Calculated properties

Crystal  Case  Method  Remark  Result
Al(acac)I2 adsorbed on Al/Cu-terminated η2-CuAl(001) (axes b < c < a)  acac: acetylacetonate  RPBE//rev-vdW-DF2  the same calculation in rev-vdW-DF2 missed its lab check; some starts fell apart, so it may be short-lived  energy of adsorption (negative = exothermic) -0.40 eV; formation energy relative to Al(s), CH4(g), H2O(g), HI(g) and H2(g) 2.12 eV
SiHCl3 adsorbed on Si-terminated C54-TiSi2(111) precovered with 3.9 (Cp) per nm²  1.82 nm² cell  rev-vdW-DF2  this method missed its lab check on clean surfaces; the layer has a lower arrangement that the search missed  energy of adsorption (negative = exothermic) -0.38 eV
AlHCl2 on the Al-terminated (110) surface of D0₂₃ ZrAl3  -  optB88-vdW//rev-vdW-DF2  the same calculation in rev-vdW-DF2 missed its lab check  energy of adsorption (negative = exothermic) -2.11 eV; E_form (ref. Al(s), HCl(g), H2(g)) -4.02 eV
AlH(CH3)2 adsorbed on Al-terminated RuAl(100) precovered with 2.5 ethylcyclopentadienyl (EtCp) per nm²  1.61 nm² cell  RPBE//rev-vdW-DF2  the same calculation in rev-vdW-DF2 missed its lab check on clean surfaces; the layer rearranges into a higher form than its reference, and a lower one may exist; the search may have missed a lower arrangement of the layer  energy of adsorption (negative = exothermic) 0.20 eV
O2 on fluorinated MgO(111) (13.1 bridging F/nm²)  coverage 1.09 per nm², intact  rev-vdW-DF2//r2SCAN+rVV10  not checked against measurements  adsorption energy, defined as E(adsorbate/surface) − E(surface) − E(free adsorbate) -0.07 eV
TaF5 on Al-terminated Al3Ta(110) with 17.2 H atoms per nm² preadsorbed  1.4 nm² cell  RPBE//rev-vdW-DF2  the same calculation in rev-vdW-DF2 missed its lab check on clean surfaces; the surface itself rearranges; the search may have missed a lower arrangement of the layer; may include a further rebuilding of the surface  energy of adsorption (negative = exothermic) -0.62 eV
HN(CH3)2 adsorbed on Al-terminated NiAl(100)  -  r2SCAN+rVV10//rev-vdW-DF2  the same calculation in rev-vdW-DF2 missed its lab check  energy of adsorption (negative = exothermic) -1.52 eV; E_form (ref. CH4(g), NH3(g), H2(g)) 0.59 eV
TaCl5 adsorbed on bare θ-TaN(0001), ending in Ta  coverage 1.12 per nm², intact  rev-vdW-DF2  the same calculation in r2SCAN+rVV10 missed its lab check; partly dissociated, with a bond stretched by over 18%; the surface is metastable, as it has a lower form; at best metastable, as a reacted form is lower in r2SCAN+rVV10  adsorption energy, defined as E(adsorbate/surface) − E(surface) − E(free adsorbate) -4.78 eV
H2 on Ni-terminated δ-Ni2Si(100) (b < a < c setting) with 13.4 Si nm⁻² preadsorbed  1.05 nm² cell  rev-vdW-DF2  this method missed its lab check on clean surfaces  energy of adsorption (negative = exothermic) -0.08 eV
SiH2Cl2 adsorbed on Si-terminated PtSi(011) (axes b < a < c) precovered with 5.1 F per nm²  1.58 nm² cell  rev-vdW-DF2  this method missed its lab check on clean surfaces  energy of adsorption (negative = exothermic) -0.34 eV; change in adsorption energy relative to the clean surface (positive = weaker binding) 0.01 eV
Ti(OiPr)4 adsorbed on hydroxylated rutile SnO2(110), with 4.7 terminal OH and 4.7 bridging OH per nm²  coverage 0.58 per nm², intact  HSE06-D3//r2SCAN+rVV10  not checked against measurements; depends on the slab's thickness; at best metastable, as a reacted form is lower in r2SCAN+rVV10  adsorption energy, defined as E(adsorbate/surface) − E(surface) − E(free adsorbate) -1.60 eV
further Br atom added to Mo(321) with an existing Br coverage of 7.2 atoms nm⁻²  1.11 nm² cell  RPBE//rev-vdW-DF2  the same calculation in rev-vdW-DF2 missed its lab check on clean surfaces  energy of adsorption (negative = exothermic) -2.51 eV; change in adsorption energy relative to the clean surface (positive = weaker binding) 1.29 eV